Sm2Nb2O7 [Fd-3m], bands: r2scan, kelvin: 600 | r2SCAN+DMFT on the frontier bands at 600 K, paramagnetic (remark: 4f moments left out) | persistent local magnetic moment along one axis in the paramagnetic state (frontier-band DMFT): 1 Bohr magnetons